Calculated properties

formula & symmetry & method & remark & result \\
\hline
CuZrGeTe₃ & R3m & r2SCAN+rVV10 & the magnetic order is undecided & magnetic moment per atom 0.00 μ_B/atom \\
ScHfNi₂Pb₂ & P4̄m2 & DFT-r2SCAN & - & ΔHf -0.42 eV per atom \\
Sc₂SiI₂ & R3̄m & r2SCAN+rVV10 & - & magnetic moment per atom 0.00 μ_B/atom \\
vacancy-ordered double perovskite Cs₂TeBr₆ & Fm3̄m & rev-vdW-DF2 & - & mass per unit volume 4.48 g/cc; E_hull (compound itself excluded from the hull) -116 meV/atom \\
marcasite-type RuSb2 & Pnnm & r2SCAN+rVV10 & - & magnetic moment per atom 0.00 μ_B/atom \\
V₂Si & I422 & DFT-r2SCAN & - & magnetic moment per atom 0.00 μ_B/atom \\
CsRh₂P₂ & I4/mmm & DFT-r2SCAN & - & magnetic moment per atom 0.00 μ_B/atom \\
SmAlO3 & Pnma & DFT-HSE06 & 4f levels left out & computed energy band gap 6.19 eV \\
Mg₂Rh₂Al & Immm & DFT-r2SCAN & - & atomic volume 16.5 Å^3/atom \\
ScInP₂S₆ & P3̄ & HSE06+D3 & - & computed min. direct gap 2.58 eV; mass per unit volume 3.05 g/cc; E_hull (compound itself excluded from the hull) 143 meV/atom \\
NaLuO2 & C2/m & DFT-PBEsol & - & ΔHf -2.84 eV per atom \\
copper-doped CdTe with a dopant concentration of 10^18.5 cm⁻³, grown at 700 °C and anion share 0.9 & - & HSE (33% exact exchange) defect energies in mass action & - & log₁₀ of the hole density in cm⁻³ 17.95; log₁₀ of the concentration of compensating charges in cm⁻³ 16.49; dopant chemical potential relative to saturation -0.428 eV \\